Calculated properties

## Au2IrLa5N (Cmc21)
r2SCAN results
E_form: -0.95 eV/atom

## InBaCs2Br5 (Cmc21)
r2SCAN+rVV10 results
E_form: -1.87 eV/atom

## Pd7Hf3 (C2/m)
r2SCAN results
E_form: -0.80 eV/atom

## RhCs2O3 (Cmcm)
r2SCAN+rVV10 results
E_form: -1.18 eV/atom